Simulation summary

| crystal | system | method | remark | log10 of the forward rate constant in s⁻¹ (200 °C, per site at unit coverages) | log10 of the forward rate constant in s⁻¹ (300 °C, per site at unit coverages) | log10 of the forward rate constant in s⁻¹ (400 °C, per site at unit coverages) |
|---|---|---|---|---|---|---|
| reaction NiCp(NO)* + H* → Ni(NO)* + CpH* on Ni-terminated δ-Ni2Si(100) (axes b < a < c) precovered with 7.6 H per nm² | lateral cell area: 1.05 nm² | harmonic transition-state theory on r2SCAN+rVV10//rev-vdW-DF2 | the same calculation in rev-vdW-DF2 missed its lab check on clean surfaces' barriers; the layer rearranges into a higher form than its reference, and a lower one may exist; the surface itself rearranges; the barrier may be too low, as DFT didn't follow the whole path; DFT didn't follow the whole path; may be too fast, as any rise to the separated fragments isn't counted | 4.5 | 5.9 | 6.9 |